DFT results

Ni2.25Cu0.75Pt [Pm-3m, cubic], random solid solution by r2SCAN meta-GGA => average first-neighbour Ni–Ni interatomic distance 2.57 angstrom, average nearest-neighbor distance d(Ni–Cu) 2.59 angstrom, average nearest-neighbor distance d(Ni–Pt) 2.57 angstrom, average first-neighbour Cu–Cu interatomic distance 2.58 angstrom, average nearest-neighbor distance d(Cu–Pt) 2.58 angstrom
(1 1 0)-oriented Heusler Ni2VAl surface, top layer Ni2VAl, then Ni2VAl by r2SCAN meta-GGA => direction-averaged surface stress (tensile positive) 2.9 N/m
GaAs, Sb migration by the interstitial mechanism, zinc-blende, charge +1 by HSE06 hybrid DFT => migration energy E_m for 3D transport 0.91 eV
(11-20)-oriented Ba2Mg17 surface [R-3m, rhombohedral], top layer 2 Mg, then Mg and, on the other side, top layer Ba2Mg5, then 2 Mg by r2SCAN meta-GGA => mean E_surf 0.72 J/m2, average tensile surface stress (τ_11 + τ_22)/2 0.2 N/m
Pb9O4Br10 [P4/n], (001) surface, ending in half a plane of Br over 5 Br, from the bulk band edges by r2SCAN+rVV10 => CBM depth below vacuum 3.70 eV
(1 1 0)-oriented La(CN2)F surface [Cmcm, orthorhombic], top layer F, then La by r2SCAN meta-GGA => calculated band gap at the surface 3.12 eV
cubic boron arsenide, (Si_As + Si_As) complex by HSE06 hybrid DFT => E_b (E_F at the VBM, energy released on pairing) -0.08 eV, E_b (E_F at midgap, energy released on pairing) -0.45 eV, E_b (E_F at the CBM, energy released on pairing) -0.45 eV, E_b (neutral defects, energy released on pairing) -0.08 eV
Sr7Zr(BO3)6 [R-3, rhombohedral], point defect Va_Zr, in the growth that favours it most by r2SCAN with HSE06 band edges => formation energy (E_F = E_g/2) 1.19 eV
Cu2Hg0.75Mn0.25GeS4 [Pmn21], random alloy by r2SCAN meta-GGA => average magnitude of the local Mn spin moment (atomic spheres) 4.19 μ_B
BaZnP2O7 (barium zinc pyrophosphate) [P-1, triclinic], (0 1 0)-oriented surface, top layer ZnO2, then O, from the bulk band edges by HSE06 hybrid DFT => CBM depth below vacuum 1.59 eV
(0 0 1)-oriented C9H8MnO6 surface [P2_1, monoclinic], top layer 2 H (out of C2H3), then 2 C (out of C2H), CH, C, H (out of C2H), C2H (out of C2H3) and CHO, from the bulk band edges by r2SCAN+rVV10 => ionisation energy 4.13 eV
ordered CdSe0.2S0.8 [R3m, rhombohedral], point defect S_Cd, site 3a at 0 0 0.8 by r2SCAN+rVV10 with HSE06 band edges (remark: further charges may be stable) => ZPL position for electron capture by a center of charge +1 1.33 eV, Franck–Condon shift for electron capture at charge +1 0.53 eV, avg. phonon energy (e⁻ capture at q = +1) 21 meV, S (Huang–Rhys, lower bound) for e⁻ capture at q = +1 25.7, classical electron capture barrier for charge state +1 0.30 eV, peak emission energy E_em for electron capture at charge +1 (if radiative) 0.80 eV